DFT (LDA) gives c-Hf3N4 a bulk modulus B of 276 GPa. In the lab, Hf3N4 (I-43d) shows a bulk modulus of 227 GPa (cubic (c-Hf3N4)).